crystal  symmetry  system  method  remark  result
Mn2Fe3Al4  P-3m1  -  mBEEF  doubtful: the cells may be in different spin or electronic states, so their differences needn't come from the stated change  density of states within about 0.2 eV of the Fermi level 0.493 states/eV per atom; spin polarisation near the Fermi level -6.85 %; largest spin moment on one atom 3.124 μB
zirconium disilicide  P6222  -  MS-B86bl  -  density of states within about 0.2 eV of the Fermi level 0.412 states/eV per atom
CoCu  Pm-3m  -  DFT-r2SCAN  -  density of states within about 0.2 eV of the Fermi level 0.860 states/eV per atom; mean Fermi velocity 3.771 10⁵ m/s; spin polarisation near the Fermi level -65.42 %; largest spin moment on one atom 1.833 μB
Al3PAs2  P-3m1  -  DFT-r2SCAN  doubtful  density of states within about 0.2 eV of the Fermi level 0.318 states/eV per atom
LaCuAuSn2  I-4m2  -  vdW-DF3-opt1  -  density of states within about 0.2 eV of the Fermi level 0.293 states/eV per atom
Rh4LiGaGe2  P4/mmm  -  vdW-DF3-opt2  -  density of states within about 0.2 eV of the Fermi level 0.417 states/eV per atom
MnP-type WP  Pnma  +1.5% uniaxial strain along [010]  LAK  -  density of states within about 0.2 eV of the Fermi level 0.354 states/eV per atom
Co3Pd5  P4/mmm  -  DFT-HSE06  -  density of states within about 0.2 eV of the Fermi level 0.367 states/eV per atom; spin polarisation near the Fermi level -46.69 %; largest spin moment on one atom 2.439 μB
NbSi2O6  P-31m  -0.75% uniaxial strain along [0001]  DFT-PBEsol  -  density of states within about 0.2 eV of the Fermi level 0.561 states/eV per atom; energy relative to the unstrained cell 0.460 meV/atom; uniaxial stress, positive in tension -2.357 GPa
rutile-type iridium oxide  -  +3.38% shear strain between [100] and [001]  DFT-PBEsol  -  density of states within about 0.2 eV of the Fermi level 0.471 states/eV per atom; energy relative to the unstrained cell 4.207 meV/atom; shear stress 3.799 GPa
Co2Au3In2Bi  Pmm2  at 8 GPa  DFT-r2SCAN  -  density of states within about 0.2 eV of the Fermi level 0.532 states/eV per atom; spin polarisation near the Fermi level -36.03 %; largest spin moment on one atom 1.590 μB
NiHg3  Pm-3m  -  DFT-PBEsol  -  density of states within about 0.2 eV of the Fermi level 0.506 states/eV per atom; mean Fermi velocity 6.971 10⁵ m/s; shear modulus (Hill average) 13.95 GPa; Young's modulus (Hill average) 39.97 GPa; elastic constant C11 115.3 GPa; elastic constant C12 91.67 GPa